First-principles data

According to r²SCAN, Ba4YNb3O12 (Im-3m) has a Fermi-level DOS projected onto Ba 5d orbitals (per eV per Ba atom) of 0.060, a Fermi-level DOS projected onto Y 4d orbitals (per eV per Y atom) of 0.17, a Fermi-level DOS projected onto Nb 4d orbitals (per eV per Nb atom) of 1.46 and a Fermi-level DOS projected onto O 2p orbitals (per eV per O atom) of 0.079.
At the r²SCAN level, Ba2In4GaGe3 (P-4m2) shows a Fermi-level DOS projected onto Ba 5d orbitals (per eV per Ba atom) of 0.23, a Fermi-level DOS projected onto In 5s orbitals (per eV per In atom) of 0.077, a Fermi-level DOS projected onto In 5p orbitals (per eV per In atom) of 0.17, a Fermi-level DOS projected onto Ga 4s orbitals (per eV per Ga atom) of 0.077, a Fermi-level DOS projected onto Ga 4p orbitals (per eV per Ga atom) of 0.27 and a Fermi-level DOS projected onto Ge 4s orbitals (per eV per Ge atom) of 0.055.
According to r²SCAN, LiSc3Pa3S8 (R-3m) has a Fermi-level DOS projected onto Sc 3d orbitals (per eV per Sc atom) of 0.38, a Fermi-level DOS projected onto Pa 6d orbitals (per eV per Pa atom) of 0.17, a Fermi-level DOS projected onto Pa 5f orbitals (per eV per Pa atom) of 0.51 and a Fermi-level DOS projected onto S 3p orbitals (per eV per S atom) of 0.015.
According to r²SCAN, Na2Mg2F7 (Fd-3m) has a Fermi-level DOS projected onto F 2p orbitals (per eV per F atom) of 1.68.
According to r²SCAN, Ti3CoPt2 (P4/mmm) has a Fermi-level DOS projected onto Ti 3d orbitals (per eV per Ti atom) of 1.21, a Fermi-level DOS projected onto Co 3d orbitals (per eV per Co atom) of 0.32 and a Fermi-level DOS projected onto Pt 5d orbitals (per eV per Pt atom) of 0.31.
At the r²SCAN level, SrCu3 (Pmmn) shows a Fermi-level DOS projected onto Sr 4d orbitals (per eV per Sr atom) of 0.44 and a Fermi-level DOS projected onto Cu 3d orbitals (per eV per Cu atom) of 0.077.
According to r²SCAN, ScRuCu4 (F-43m) has a Fermi-level DOS projected onto Sc 3d orbitals (per eV per Sc atom) of 0.80, a Fermi-level DOS projected onto Ru 4d orbitals (per eV per Ru atom) of 1.28 and a Fermi-level DOS projected onto Cu 3d orbitals (per eV per Cu atom) of 0.13.
At the r²SCAN level, Y3CF3 (R-3) shows a Fermi-level DOS projected onto Y 4d orbitals (per eV per Y atom) of 0.97, a Fermi-level DOS projected onto C 2p orbitals (per eV per C atom) of 0.048 and a Fermi-level DOS projected onto F 2p orbitals (per eV per F atom) of 0.045.